{"compound": "amorphous oxide of Ga and Zn in the atomic ratio 1:5", "system": "O atom (neighbours Zn at 1.88 Å (which has 4 O), Zn at 1.90 Å (4 O), Zn at 1.90 Å (4 O)), defect-free quenched configuration #5, spectral broadening 1 eV, measured ZnO peak used as the energy calibration standard", "method": "r2SCAN with half a core hole", "remark": "such values missed their lab check; a learned potential made the glass", "O K-edge absorption onset at a cross section of 0.25 Mb [eV]": 531.33, "O K-edge absorption centroid position in the 528–548 eV window [eV]": 538.99, "O K-edge XAS peak position (1st of 3 peaks) [eV]": 536.1, "O K-edge XAS peak position (peak 2 of 3) [eV]": 538.4, "photon energy at the 3rd of 3 O K-edge absorption maxima [eV]": 546.3}
{"compound": "the aqueous cleavage of the Si-N bond of SiF3-NHSi(NH2)3 (a cluster model of silicon nitride) by HF with H3O⁺", "system": "3 further explicit waters, etchant at 1 mol/L, its parts already together, associative path", "method": "ωB97M-V/C-PCM//B3LYP-D4", "remark": "this method missed its lab check; the change with temperature is unreliable; ωB97M-V's Si-N barriers are far below those from measured etch rates", "log₁₀(k_TST/s⁻¹) per bond (80 °C, [preassociated etchant] = 1 M)": 6.0}
{"compound": "α-NbO₂", "space_group": "#88", "system": "point defect C(O), Wyckoff position 16f, coordinated by 3 Nb at 2.04 Å on average", "method": "hybrid DFT (HSE06)", "remark": "a lower state may be missing; a charge may not be stable", "charge-state transition level (0/−1) referenced to the VBM [eV]": 0.99, "charge-state transition level (0/−1) under the CBM [eV]": 0.51, "charge-state transition level (−1/−2) referenced to the VBM [eV]": 1.06, "charge-state transition level (−1/−2) under the CBM [eV]": 0.44}
{"compound": "a-InGaZnO (In:Ga:Zn = 2:3:1)", "system": "102 O atoms, defect-free, melt-quenched sample 6", "method": "DFT (r2SCAN)", "remark": "not checked against measurements; a learned potential made the glass", "site-to-site standard deviation of the initial-state oxygen 1s core-level shift [eV]": 0.40, "most negative initial-state O 1s XPS chemical shift from the mean binding energy [eV]": -1.01, "highest initial-state O 1s binding energy minus the mean for the same atoms [eV]": 1.09}
{"compound": "interstitial Pt in amorphous HfO₂", "system": "q = 0, average of the lowest-energy sites of the cells", "method": "r2SCAN+rVV10 on r2SCAN geometries", "remark": "not checked against measurements; a learned potential made the glass; the glass settled further in some cells", "incorporation energy with respect to bulk Pt [eV]": 1.93, "solution energy relative to a free Pt atom [eV]": -4.18}
{"compound": "aqueous-phase reaction between NH₂OH and GeH(OH)(GeH₃)₂ forming GeH(OH)(GeH₃)(ONH₂) and GeH₄", "system": "1 mol dm⁻³ in pure water, undissociated forms, no explicit solvent", "method": "LC-ωPBE-D3(BJ)/SMD//B3LYP-D4", "remark": "checked against only a few measurements", "change in Gibbs energy on reaction at 25 °C [kJ/mol]": -4.5}
{"compound": "diamond cubic Si", "system": "Au(Si)-In(Si), charge 0, spin 1, about C3v symmetry, nucleus: Si with 3 Si at 2.33 to 2.35 Å and 1 In at 2.54 Å, 4.26 Å from the atom with the most spin, mean of 3 alike", "method": "DD-PBE0 on HSE06 geometries", "remark": "the ground state is unsure", "spin-up minus spin-down electron count in the atom's Voronoi cell [electrons]": 0.043}
{"compound": "interstitial hydrogen close to the interface between Si₃N₄ and GaN(11̄00)", "system": "z = 1.3 Å into a-Si₃N₄ (z = 0 at interface 2), nearest bonded atoms 1 N at q = +1 and 1 Si at q = -1", "method": "TASK", "remark": "one site in one model; one charge is only metastable; the H stays a proton, with its electrons on the stack's own atoms; its depth differs with its charge; the same calculation in HSE06 missed its lab check", "+1/0 trap level above the GaN valence band edge [eV]": 4.83}
{"compound": "amorphous In-Zn oxide (In:Zn = 1:1)", "system": "O atom (bonded to 4 Zn; 3.19 Å from the defect) at an O vacancy holding one H (charge +1; as H on metal; the missing O was bonded to 1 In and 2 Zn; nearest metals Zn at 1.7 Å, Zn at 1.9 Å, In at 2.2 Å, Zn at 3.3 Å and Zn at 3.5 Å)", "method": "HSE06 on r2SCAN geometries", "remark": "such values missed their lab check; a learned potential made the glass", "NQCC C_Q for ¹⁷O [MHz]": -2.47}
{"compound": "amorphous oxide of Ga and Zn in the atomic ratio 5:1", "system": "O atom (bonded to 3 Ga; 3.55 Å from the defect) at an O vacancy (charge +2; the missing O was bonded to 3 Ga; nearest metals Ga at 2.2 Å, Ga at 2.3 Å, Ga at 2.4 Å, Ga at 2.9 Å and Ga at 3.3 Å)", "method": "DFT (r2SCAN)", "remark": "not checked against measurements; a learned potential made the glass; without the cell's charged background, about 0.2 eV higher per unit of positive charge; with the core hole its sign may differ", "initial-state O 1s core-level binding energy shift relative to the O average in the defect-free film [eV]": 0.65, "initial-state ΔBE(O 1s) vs. the same atom without the defect [eV]": 0.14}
{"compound": "missing O atom with 2 F atoms added, near the boundary of amorphous ZrO₂ on amorphous Al₂O₃", "system": "0.1 Å deep in a-Al₂O₃, measured from interface 1", "method": "DFT (r2SCAN)", "remark": "one site in one model; the defect moves or rebonds away from this site; a lower structure may be missing; its depth differs with its charge; not checked against measurements", "total binding energy with respect to 2 isolated F atoms (positive = stable), Fermi level at the middle of the a-ZrO₂ band gap [eV]": 8.45}
{"compound": "wurtzite AlN", "space_group": "#186", "system": "Mg(Al)-V(Al), charge -1, spin 3/2, about Cs symmetry, nucleus: Al with 4 N at 1.86 to 1.89 Å, 5.01 Å from the atom with the most spin, mean of 2 alike", "method": "DD-PBE0 on HSE06 geometries", "remark": "the isotropic part lacks core polarization", "a_iso(²⁷Al) [MHz]": -9.12, "b(²⁷Al) = (A∥ − A_iso)/2 [MHz]": 0.36}